{"formula": "splitting of chemisorbed CHCHN into adsorbed C2H2 and a nitrogen adatom on Al-terminated Ni2Al3(10-11)", "xc": "rev-vdW-DF2", "remark": "this method missed its lab check; the surface itself rearranges; a much lower path may exist", "intrinsic activation energy of the surface step, from the adsorbed reactant [eV]": 1.22}
{"formula": "the reaction Rh(CH2CHCH2)(CO)2* → Rh(CO)2* + CH2CHCH2* on Rh(211) precovered with 1.9 CH2CHCH2 per nm²", "case": "1.07 nm² cell", "xc": "optB88-vdW//rev-vdW-DF2", "remark": "the same calculation in rev-vdW-DF2 missed its lab check on clean surfaces' barriers; the layer rearranges into a higher form than its reference, and a lower one may exist", "intrinsic activation energy of the surface step, from the adsorbed reactant [eV]": 0.09, "transition-state energy relative to the gas-phase reactant [eV]": -3.42}
{"formula": "*Al(CH3)I2 → *Al(CH3)I + *I over Mo(110)", "xc": "r2SCAN+rVV10//rev-vdW-DF2", "remark": "the same calculation in rev-vdW-DF2 missed its lab check; a bond is so stretched that an adsorbate may be little more than its pieces; a pose with a barely broken bond is lower", "intrinsic activation energy of the surface step, from the adsorbed reactant [eV]": 0.21}
{"formula": "*CFO → *CF + *O over Pt(111)", "xc": "r2SCAN+rVV10//rev-vdW-DF2", "remark": "the same calculation in rev-vdW-DF2 missed its lab check", "intrinsic activation energy of the surface step, from the adsorbed reactant [eV]": 2.23}
{"formula": "the reaction CH3CH(CH3)OH* → CH3C(CH3)OH* + H* on Ir(111) precovered with 1.9 (EtCp) per nm²", "case": "1.61 nm² cell", "xc": "r2SCAN+rVV10//rev-vdW-DF2", "remark": "the same calculation in rev-vdW-DF2 missed its lab check on clean surfaces' barriers", "intrinsic activation energy of the surface step, from the adsorbed reactant [eV]": 0.82}
{"formula": "surface reaction SiCl3OH_ad → SiCl2OH_ad + Cl_ad on Si-terminated Mo3Si(110) in the presence of 11.8 coadsorbed O per nm²", "case": "1.35 nm² cell", "xc": "rev-vdW-DF2", "remark": "this method missed its lab check on clean surfaces' barriers; the surface itself rearranges; it may split as it lands; the layer has a lower arrangement that the search missed", "intrinsic activation energy of the surface step, from the adsorbed reactant [eV]": 1.26}
{"formula": "surface reaction CH3OH* → CH2OH* + H* over Ru(0001) at a Me-amd coverage of 3.1 per nm²", "case": "1.59 nm² cell, Me-amd: N,N'-dimethylacetamidinate", "xc": "r2SCAN+rVV10//rev-vdW-DF2", "remark": "the same calculation in rev-vdW-DF2 missed its lab check on clean surfaces' barriers", "intrinsic activation energy of the surface step, from the adsorbed reactant [eV]": 0.60, "transition-state energy relative to the separately adsorbed products [eV]": 1.09, "transition-state energy relative to the gas-phase reactant [eV]": 0.25}
{"formula": "decomposition of adsorbed SiI to I and Si adatoms over cobalt/silicon-terminated CoSi2(110)", "xc": "RPBE//rev-vdW-DF2", "intrinsic activation energy of the surface step, from the adsorbed reactant [eV]": 0.72}
{"formula": "reaction iPr-amd* → CH3CH(CH3)NCCH3* + CH3CH(CH3)N* on Al-terminated NiAl(100)", "case": "iPr-amd: N,N'-diisopropylacetamidinate", "xc": "RPBE//rev-vdW-DF2", "intrinsic activation energy of the surface step, from the adsorbed reactant [eV]": 0.48}
{"formula": "AlCl4* → AlCl3* + Cl* on Al/Ru-terminated RuAl(110)", "xc": "optB88-vdW//rev-vdW-DF2", "remark": "the same calculation in rev-vdW-DF2 missed its lab check", "intrinsic activation energy of the surface step, from the adsorbed reactant [eV]": 0.29}
{"formula": "bond scission in adsorbed SiH3N(CH3)2 yielding SiH2N(CH3)2* + H* on the Ni/Si termination of NiSi(010) (Miller indices for b < a < c)", "xc": "RPBE//rev-vdW-DF2", "intrinsic activation energy of the surface step, from the adsorbed reactant [eV]": 0.08, "transition-state energy relative to the gas-phase reactant [eV]": -0.33}
{"formula": "reaction Pt(CH3)3(Cp)* → Pt(CH3)3* + (Cp)* on Si-terminated PtSi(011) (axes b < a < c) precovered with 15.8 Si per nm²", "case": "1.58 nm² cell", "xc": "r2SCAN+rVV10//rev-vdW-DF2", "remark": "the same calculation in rev-vdW-DF2 missed its lab check on clean surfaces' barriers; the search may have missed a lower arrangement of the layer; DFT didn't follow the whole path", "intrinsic activation energy of the surface step, from the adsorbed reactant [eV]": 0.50, "transition-state energy relative to the gas-phase reactant [eV]": -0.17}
{"formula": "reaction C2* → 2 C* on Al/Cu-terminated η2-CuAl(001) (axes b < c < a)", "xc": "r2SCAN+rVV10//rev-vdW-DF2", "remark": "the same calculation in rev-vdW-DF2 missed its lab check; the surface itself rearranges", "intrinsic activation energy of the surface step, from the adsorbed reactant [eV]": 2.95}
{"formula": "reaction Hf(cyclo[CCHCHCHCH])(N(CH3)2)3* → Hf(N(CH3)2)3* + cyclo[CCHCHCHCH]* on Si-terminated HfSi(210) (axes b < c < a)", "xc": "r2SCAN+rVV10//rev-vdW-DF2", "remark": "the same calculation in rev-vdW-DF2 missed its lab check; an adsorbate's ring lies on the surface, and has nearly left its metal", "intrinsic activation energy of the surface step, from the adsorbed reactant [eV]": 0.97}
{"formula": "HCHO–H bond-breaking step CH2OH* → HCHO* + H* on Al-terminated D023-ZrAl3(110)", "xc": "RPBE//rev-vdW-DF2", "intrinsic activation energy of the surface step, from the adsorbed reactant [eV]": 0.92}
{"formula": "surface reaction cyclo[CH(SiCl)CHCHCHCH]* → (Cp)* + SiCl* over the (110) surface of tetragonal MoSi2, Mo/Si-terminated", "xc": "rev-vdW-DF2", "remark": "this method missed its lab check", "intrinsic activation energy of the surface step, from the adsorbed reactant [eV]": 0.85}
{"formula": "reaction Co(acac)2* → Co(CH3C(O)CHC(CH2)O)(acac)* + H* on Co/Si-terminated CoSi(100) precovered with 2.6 N(CH3)2 per nm²", "case": "1.56 nm² cell, acac: acetylacetonate", "xc": "rev-vdW-DF2", "remark": "this method missed its lab check on clean surfaces' barriers", "intrinsic activation energy of the surface step, from the adsorbed reactant [eV]": 0.80, "transition-state energy relative to the gas-phase reactant [eV]": -0.44, "difference in gas-referenced transition-state energy between the covered and clean surfaces (covered − clean) [eV]": 1.85}
{"formula": "reaction vtms* → Si(CH3)3* + CH2CH* on Al/Cu-terminated θ-CuAl2(101)", "case": "vtms: vinyltrimethylsilane, SiC5H12", "xc": "rev-vdW-DF2", "remark": "this method missed its lab check; the surface itself rearranges", "intrinsic activation energy of the surface step, from the adsorbed reactant [eV]": 1.19, "transition-state energy relative to the gas-phase reactant [eV]": 0.30}
{"formula": "reaction SiH3CH3* → CH3* + SiH3* on Si-terminated IrSi(011) (axes b < a < c) precovered with 7.6 Si per nm²", "case": "1.57 nm² cell", "xc": "r2SCAN+rVV10//rev-vdW-DF2", "remark": "the same calculation in rev-vdW-DF2 missed its lab check on clean surfaces' barriers; the surface itself rearranges", "intrinsic activation energy of the surface step, from the adsorbed reactant [eV]": 1.46, "transition-state energy relative to the separately adsorbed products [eV]": 2.64, "transition-state energy relative to the gas-phase reactant [eV]": 1.06}
{"formula": "the reaction HfH(cyclo[CCHCHCHCH])CpCl* → HfHCpCl* + cyclo[CCHCHCHCH]* on Hf/N-terminated HfN(100)", "xc": "rev-vdW-DF2", "remark": "this method missed its lab check", "intrinsic activation energy of the surface step, from the adsorbed reactant [eV]": 1.61}
{"formula": "reaction Si3H8* → SiH3SiHSiH3* + H* on Si-terminated MnP-type RhSi(011) (axes b < a < c) precovered with 4.4 PF3 per nm²", "case": "1.58 nm² cell", "xc": "RPBE//rev-vdW-DF2", "remark": "it may split as it lands; the reactant is unbound in this method, so this means little", "intrinsic activation energy of the surface step, from the adsorbed reactant [eV]": 1.70}
{"formula": "the reaction Al(Me-amd)(CH3)* → Al(Me-amd)* + CH3* on Cu(111)", "case": "Me-amd: N,N'-dimethylacetamidinate", "xc": "rev-vdW-DF2", "remark": "this method missed its lab check", "intrinsic activation energy of the surface step, from the adsorbed reactant [eV]": 0.89}
{"formula": "the reaction CH3C(CH3)CH3* → CH3C(CH2)CH3* + H* on Si-terminated tetragonal WSi2(112) precovered with 7.2 N per nm²", "case": "1.24 nm² cell", "xc": "RPBE//rev-vdW-DF2", "remark": "the surface itself rearranges", "intrinsic activation energy of the surface step, from the adsorbed reactant [eV]": 1.74, "transition-state energy relative to the separately adsorbed products [eV]": 1.27, "difference in gas-referenced transition-state energy between the covered and clean surfaces (covered − clean) [eV]": -0.22}
{"formula": "the reaction Ti(CH3)2Cp2* → Ti(CH3)2(Cp)* + (Cp)* on N/Ti-terminated TiN(100)", "xc": "RPBE//rev-vdW-DF2", "remark": "DFT didn't follow the whole path; the reactant is unbound in this method, so this means little", "intrinsic activation energy of the surface step, from the adsorbed reactant [eV]": 1.54}
{"formula": "dissociation of SiH2I2* into SiHI2* and H* on the Si-terminated C54 TiSi2(111) surface precovered with 8.8 Br atoms/nm²", "case": "1.36 nm² cell", "xc": "rev-vdW-DF2", "remark": "this method missed its lab check on clean surfaces' barriers; the surface itself rearranges; the layer rearranges into a lower form than its reference; the layer has a lower arrangement that the search missed; the barrier may be too high, as the path starts above the reactants' lowest state; counts from the reactant's rearranged layer; the top may be too high, as its layer is in a higher form than the reactant's; the search may have missed a lower arrangement of the layer; may include a further rebuilding of the surface; the layer is metastable", "intrinsic activation energy of the surface step, from the adsorbed reactant [eV]": 2.05}
{"formula": "reaction Al(EtCp)Cl2* → Al(EtCp)Cl* + Cl* on Al/Ir-terminated IrAl(110)", "xc": "RPBE//rev-vdW-DF2", "remark": "an adsorbate's ring lies on the surface, and has nearly left its metal", "intrinsic activation energy of the surface step, from the adsorbed reactant [eV]": 0.40}
{"formula": "reaction Ni(iPr-dad)2* → Ni(CH3CH(CH3)NCHCHNC(CH3)CH3)(iPr-dad)* + H* on Ni(111)", "case": "iPr-dad: 1,4-diisopropyl-1,4-diazabutadiene", "xc": "optB88-vdW//rev-vdW-DF2", "remark": "the same calculation in rev-vdW-DF2 missed its lab check; the barrier may be far too high, as the path may not begin at the reactant's lowest pose", "intrinsic activation energy of the surface step, from the adsorbed reactant [eV]": 0.81, "transition-state energy relative to the gas-phase reactant [eV]": -2.23}
{"formula": "the reaction SiCl3F* → SiCl2F* + Cl* on Si-terminated ZrSi2(021) (axes c < a < b)", "xc": "r2SCAN+rVV10//rev-vdW-DF2", "remark": "the same calculation in rev-vdW-DF2 missed its lab check; DFT didn't follow the whole path", "intrinsic activation energy of the surface step, from the adsorbed reactant [eV]": 0.29, "transition-state energy relative to the gas-phase reactant [eV]": -0.07}